{"compound": "disilicon dinitride oxide", "system": "PKA on the Si sublattice, sinoite-type, c < b < a setting, N_3O_1 site, 200-atom supercell, 0 K, PKA direction ~3° from [010], 31° from a nearest-neighbour bond direction, impact parameter 0.9 Å to the N atom 1.5 Å ahead, one run with a 51.4 eV PKA", "method": "r²SCAN molecular dynamics", "O–Si distance of closest approach in the simulation cell [Å]": 1.44, "shortest Si-Si interatomic distance in the supercell during the trajectory [Å]": 1.99}